{"formula": "gas-phase ligand exchange Rh(hfac)(CO)2 + SiH2I2 → RhI(CO)2 + SiH2IOC(CF3)(CHC(CF3)(O))", "case": "hfac: hexafluoroacetylacetonate", "xc": "ωB97X-D3(BJ)", "Rh-O distance (reacting bond in the first reactant) [Å]": 2.05, "Rh-O Mayer bond order (reacting bond in the first reactant)": 0.74, "Hirshfeld charge on the Rh in the first reactant [e]": 0.25, "Si-I distance (reacting bond in the second reactant) [Å]": 2.41, "Si-I Mayer bond order (reacting bond in the second reactant)": 1.18, "Hirshfeld charge on the Si in the second reactant [e]": 0.24}
{"formula": "the transition state of the gas-phase ligand exchange Rh(acac)(cod) + AlCl3 → Rh(cod)Cl + Al(acac)Cl2", "case": "singlet path, step 1 of 2; acac: acetylacetonate, cod: 1,5-cyclooctadiene", "xc": "ωB97X-D3(BJ)", "Rh-O distance (bond that the reaction breaks) [Å]": 2.11, "Rh-O Mayer bond order (bond that the reaction breaks)": 0.30, "Al-Cl distance (bond that the reaction breaks) [Å]": 2.23, "Al-Cl Mayer bond order (bond that the reaction breaks)": 0.77, "Rh-Cl distance (bond that the reaction forms) [Å]": 2.45, "Rh-Cl Mayer bond order (bond that the reaction forms)": 0.47}
{"formula": "the transition state of the gas-phase ligand exchange Rh(acac)(cod) + SiH2I2 → Rh(cod)I + SiH2IOC(CH3)(CHC(CH3)(O))", "case": "singlet path; acac: acetylacetonate, cod: 1,5-cyclooctadiene", "xc": "ωB97X-D3(BJ)", "Rh-O distance (breaking bond) [Å]": 2.12, "Rh-O Mayer bond order (breaking bond)": 0.42, "Si-I distance (breaking bond) [Å]": 2.59, "Si-I Mayer bond order (breaking bond)": 0.88, "Rh-I distance (forming bond) [Å]": 2.91, "Rh-I Mayer bond order (forming bond)": 0.35}
{"formula": "oxo-transfer reaction RhCl(PF3)2 + N2O → RhOCl(PF3)2 + N2 in the gas phase", "xc": "ωB97X-D3(BJ)", "remark": "a species has a lower, rearranged form", "Rh-O distance (new bond in the first product) [Å]": 1.77, "Rh-O Mayer bond order (new bond in the first product)": 1.43, "Hirshfeld charge on the Rh in the first product [e]": 0.21}